{"compound": "CdAg₄P₁₂", "space_group": "No. 14", "method": "r2SCAN meta-GGA", "bulk modulus [GPa]": 69}
{"compound": "Re5Si3", "space_group": "I4/mcm", "method": "r2SCAN meta-GGA", "magnetic moment [μB per atom]": 0.00}
{"compound": "(111)-oriented CrZnTe₂ surface", "space_group": "No. 122", "method": "r2SCAN meta-GGA", "surface energy [J/m²]": 0.33}
{"compound": "MgCu2Ga", "space_group": "P63/mmc", "method": "r2SCAN meta-GGA", "shear modulus [GPa]": 59, "Young's modulus [GPa]": 147}
{"compound": "chalcopyrite-type zinc silicon phosphide", "method": "HSE06 hybrid DFT", "least vertical distance from the electrons' band to the next, near its edge, in HSE06, up to 5 eV [eV]": 0.53}
{"compound": "BeZn₂CdTe₄", "space_group": "No. 115", "method": "r²SCAN with spin-orbit coupling", "linear coefficient of the conduction edge's spin splitting in r2SCAN [eV Å]": 0.12, "share of Rashba's pattern in the conduction edge's spins in r2SCAN [%]": 0.00, "share of the conduction edge's spins on one axis in r2SCAN [%]": 50, "overall share of the conduction edge's spins on one axis in r2SCAN [%]": 50, "valley splitting of the valence edge in r2SCAN [meV]": 0.000}
{"compound": "AlGeSe", "space_group": "No. 166", "method": "r²SCAN+D4", "shear modulus [GPa]": 22, "Young's modulus [GPa]": 54}
{"compound": "LiCaPbInSe4", "space_group": "Imma", "method": "HSE06 hybrid DFT", "calculated band gap [eV]": 0.20}
{"compound": "ZnNH₂F", "space_group": "No. 33", "method": "r2SCAN meta-GGA", "formation energy [eV per atom]": -1.05}
{"compound": "Bi₇Ba₃K₄O₂₁", "space_group": "No. 146", "method": "r²SCAN+rVV10", "width of the clear window above the lowest plasmon [eV]": 0.30, "width of the hyperbolic range of photon energy [eV]": 0.00, "chroma C*": 6, "lightness L*": 38, "redness a*": -5, "yellowness b*": -4}
{"compound": "VS", "space_group": "Pmmn", "experimental value": "VS (phase not stated): density 4.89 g/cm³", "method": "r2SCAN meta-GGA", "density [g/cm³]": 4.33, "energy above competing phases [meV/atom]": 110, "cohesive energy [eV/atom]": 5.02}
{"compound": "Ir₃PdO₈", "space_group": "No. 65", "method": "r2SCAN meta-GGA", "volume [Å³ per atom]": 10.7}
{"compound": "W₂Ta₃Li₈Sb₅O₃₀", "space_group": "No. 1", "method": "r2SCAN meta-GGA", "shear modulus [GPa]": 108, "Young's modulus [GPa]": 257}
{"compound": "GaHg₂CuTe₄", "space_group": "No. 121", "method": "HSE06 hybrid DFT", "volume [Å³ per atom]": 31.3}
{"compound": "ScYLi₂Ge₂", "space_group": "No. 115", "method": "r2SCAN meta-GGA", "volume [Å³ per atom]": 22.3}
{"compound": "PtBa₃S₂", "space_group": "No. 139", "method": "r2SCAN meta-GGA", "shear modulus [GPa]": 24, "Young's modulus [GPa]": 60}
{"compound": "ZnBa₂N₂", "space_group": "No. 139", "method": "strained cells' levels (r²SCAN, without spin-orbit coupling)", "electrons' deformation potential [eV]": 3.9}
{"compound": "cubic barium fluoride", "experimental value": "bulk modulus 57 GPa (cubic, polycrystal, 293 K)", "method": "r²SCAN, Reuss's bound at 300 K", "Reuss bulk modulus at 300 K by r2SCAN [GPa]": 56.6}
{"compound": "Sr15LaBi12Br4", "space_group": "Im-3m", "method": "r²SCAN+rVV10", "energy above competing phases [meV/atom]": 109, "states at Fermi level [per eV per atom]": 0.61}
{"compound": "(021)-oriented B₄O₅N₃H₇ surface", "space_group": "No. 4", "method": "r²SCAN+rVV10", "surface energy [J/m²]": 0.21}
{"compound": "Al₅Ga₃O₁₂", "space_group": "No. 6", "system": "temperature: 300", "method": "r2SCAN meta-GGA", "lattice thermal conductivity in its best direction at 300 K by the Boltzmann equation in r2SCAN [W/(m K)]": 32.01, "mean lattice thermal conductivity with one isotope of each element at 300 K by the Boltzmann equation in r2SCAN [W/(m K)]": 21.77, "share of the heat-carrying phonons' scattering that is by four-phonon collisions at 300 K by the Boltzmann equation in r2SCAN [%]": 2.9, "free path beyond which half of the heat is carried at 300 K by the Boltzmann equation in r2SCAN [nm]": 70.8, "lattice thermal conductivity along a at 300 K by the Boltzmann equation in r2SCAN [W/(m K)]": 13.77, "lattice thermal conductivity along b at 300 K by the Boltzmann equation in r2SCAN [W/(m K)]": 32.01}
{"compound": "(123̄2)-oriented Pd₂H₃ surface", "space_group": "No. 167", "method": "r2SCAN meta-GGA", "remark": "perhaps lowered by a distortion", "surface energy [J/m²]": 0.41}
{"compound": "Cd₃Ca₂Sr₄Sb₆", "space_group": "No. 6", "system": "temperature: 300", "method": "Boltzmann equation in r²SCAN+rVV10", "mean width of the phonons, as a share of their frequency, in r2SCAN with dispersion forces at 300 K [%]": 2.8, "share of the lattice thermal conductivity that is tunnelling between modes in r2SCAN with dispersion forces at 300 K [%]": 36}
{"compound": "TmHO", "space_group": "F-43m", "system": "U: 5, valence: 3", "method": "r²SCAN+U, with Tm³⁺ and U = 5 eV", "position of the highest filled 4f level by r2SCAN+U [eV]": -2.7, "position of the lowest empty 4f level by r2SCAN+U [eV]": 3.5}